DFT results

crystal; symmetry; case; theory; result
Al2Zr8C3N3; P-3m1; -; DFT-r2SCAN; "lattice parameter a 3.299 Å; unit cell dimension c 25.04 Å"
Pt2S2SeTe; P2_1/m; Br replacing S (site 1 of 2), substitution level 1/8; r²SCAN+D3(BJ); "lattice parameter a 5.350 Å; b-axis length 3.730 Å; unit cell dimension c 12.89 Å; average distance from the impurity site to the 3 nearest atoms 2.658 Å; change in average atomic volume 1.042 %"